compound; space group; system; theory; theoretical smallest direct gap [eV]; lab value
zinc-blende ZnS; F-43m; -3% biaxial strain in the (001) plane, other dimensions held; GW (G0W0@PBE); 3.639; unstrained ZnS (β, F-43m): band gap = 3.66 eV